Q: What does GGA-PBE give for YTaO4 [P-4m2] (at 8 GPa)?
A: The ΔV/V_0 is -4.288 %.

Task: estimate the GGA-PBE result for InGa3N4 [Cm] (+1% biaxial strain in the (100) plane, other dimensions held).
Answer: mean distance to the closest neighbouring atom 2.002 Å, shortest bond length from Ga to its first coordination sphere 1.952 Å and longest Ga–X distance (X = first-shell neighbor) 2.060 Å

Task: estimate the GGA-PBE result for NbO5V [Pm] (remark: doubtful).
Answer: CBM effective mass 1.00 m_e

Task: estimate the PET-MAD-S 1.6 (machine-learned potential) result for Be3Cd3S5Se [P3m1] (+2% strain applied along the [0001] axis).
Answer: strain-induced change in total energy 3.389 meV atom⁻¹ and σ_uniaxial (tensile > 0) 2.739 GPa

Task: estimate the DFT-LDA result for Hf2O8TiW [Cmmm].
Answer: formation energy from the elements -3.30 eV per atom

Q: What does RPBE give for Ba2Co2OS2F2 [I4/mmm] (remark: doubtful: it includes the strain energy of another functional's geometry)?
A: The formation energy from the elements is -2.00 eV per atom.

Task: estimate the PW91 result for MoW [Cmme] (biaxially strained by -1.5% in the (001) plane).
Answer: calculated band gap 0.00 eV

Task: estimate the GGA-PBEsol result for O4SiZr [Pmn2_1].
Answer: CBM effective mass 0.83 m_e

Q: What does r2SCAN meta-GGA give for YTiO3 [Pm-3m] (on the lattice of YAlO3)?
A: The DOS near E_F (about ±0.2 eV) is 0.318 states/eV per atom.

Task: estimate the PBE+U result for Eu2Ni9Cu3P7 [P-6].
Answer: net magnetic moment μ 0.00 μ_B/atom

Task: estimate the GGA-PBEsol result for C2Ge2Si3Sn [Pmm2].
Answer: formation energy from the elements 0.28 eV per atom

Q: What does r2SCAN+D4 give for KMgSb [P4/nmm] (remark: doubtful)?
A: The directionally averaged hole effective mass (harmonic mean) is 0.561 m_e.